Simulation summary

## MoCo8 (I4/mmm), (001) surface, 3.5 Å film
DFT-PBEsol results
magnetic moment: 1.25 μB per atom

## K4ZnAsP (R3m), Rb substituting for K (next to 3 As, 6 K and 1 P), 1 in 16
DFT-r2SCAN results
substitution energy: 0.08 eV

## AgPbBr3 (Pm), neutral vacancy on the Br sublattice (site 1 of 3), 35-atom host supercell
r²SCAN+rVV10 results
net spin moment of the cell: 1 μB
largest spin moment on one atom: 0.190 μB

## Ba4Au2AsP (P2/m), neutral vacancy on the As sublattice, 32-site supercell, all Δμ = 0 relative to the elemental phases
DFT-PBEsol results
formation energy: 2.02 eV

## L21 TiCo2Sn, Mo on the Ti site, with 12.5% molybdenum
DFT-PBEsol results
density of states within about 0.4 eV of the Fermi level: 0.749 states/eV per atom
spin polarisation near the Fermi level: -22.88 %
net spin moment of the cell: 17.13 μB
largest spin moment on one atom: 1.078 μB

## ZrTi2Pd4Sb4 (I-42m)
PET-MAD-S 1.6 (machine-learned potential) results
bulk modulus: 100 GPa

## L12 Ni3Ge, Bi on the Ge site, substituted fraction x = 1/8
PBEsol+DMFT results
largest lasting moment of a d shell in the paramagnet: 0.079 μB
largest instantaneous moment of a d shell: 1.006 μB

## Pt3Ga (I4/mcm), (101) surface, 11.2 Å film
DFT-PBEsol results
surface energy: 1.78 J/m²

## La4Pt3Zn (Pmm2)
DFT-r2SCAN results
density of states within about 0.4 eV of the Fermi level: 0.771 states/eV per atom

## HfTa2Cr8Al (P3m1), Nb on the Ta site (next to 12 Cr, 3 Hf and 1 Ta), substituted fraction x = 1/6
DFT-HSE06 results
substitution energy: 0.27 eV

## L21 Co2FeAl, In on the Fe site, substituted fraction x = 1/8
DFT-HSE06 results
density of states within about 0.4 eV of the Fermi level: 0.370 states/eV per atom
spin polarisation near the Fermi level: -24.52 %
net spin moment of the cell: 39.41 μB
largest spin moment on one atom: 3.201 μB

## Hf4GaSnN2 (P-6m2), Nb on the Hf site (site 2 of 2), substituted fraction x = 1/16
SevenNet-l3i5 (machine-learned potential) results
substitution energy: 0.87 eV

## δ-Pd2Al3 (P-3m1), Ir substituting for Al (6-fold site), 1 in 18
SevenNet-l3i5 (machine-learned potential) results
remark: doubtful
substitution energy: 1.56 eV

## MoNiSi (1 0 0) surface (Pnma), film thickness 11.9 Å
DFT-HSE06 results
remark: doubtful: it includes the strain energy of another functional's geometry
surface energy: 3.07 J/m²

## HfZrNbN3 (P-6m2), W substituting for Hf, 1 in 8
DFT-r2SCAN results
lattice constant a: 3.079 Å
lattice constant c: 16.56 Å
mean distance from the doped site to its 6 nearest neighbours: 2.213 Å
change in volume per atom: -0.705 %

## Ta3WTi2C6 (P-1)
HSE03+SOC results
density of states within about 0.4 eV of the Fermi level: 0.291 states/eV per atom